Calculated properties

Compound  Case  Method  Remark  Multiplicity of the most stable spin state
gaseous MoF2(NH2)⁻  anion of: amidodifluoromolybdenum  ωB97M-V//ωB97X-D3(BJ)  a ground state's spin is unsure  3